Computed values

Y at the bcc Mo Σ9 (114)[11̄0] symmetric tilt GB, one impurity atom per 0.84 nm² / r²SCAN (remark: not checked against measurements) / free-surface segregation energy, ΔE_seg^FS, relative to substitutional solute in bulk Mo, with the solute where cleavage leaves it (negative = segregation favored): -3.33 eV